First-principles data

According to r2SCAN and HSE06, Cu2MgP2O8 (#1) (remark: signs depend on the cell's orientation) has a piezoelectric polarisation per unit strain, e21 of 0.30 C m⁻², a piezoelectric polarisation per unit strain, e22 of 0.42 C m⁻², a piezoelectric polarisation per unit strain, e23 of 0.30 C m⁻², a piezoelectric polarisation per unit strain, e24 of -0.17 C m⁻², a piezoelectric polarisation per unit strain, e25 of 0.13 C m⁻² and a piezoelectric polarisation per unit strain, e26 of -0.04 C m⁻².